Simulation summary

| Crystal | Theory | Result |
|---|---|---|
| P63/mmc Ru(0001) on R-3m NaN3(01-12) | r2SCAN+rVV10 | closest atomic contact across the interface 2.26 angstrom; dipole-induced potential shift at the interface 2.15 eV |
| tetragonal BiOF (001)/cubic PbS (100) | r2SCAN+rVV10 | work of separation 0.425 J/m2; closest atomic contact across the interface 2.67 angstrom; dipole-induced potential shift at the interface -0.201 eV |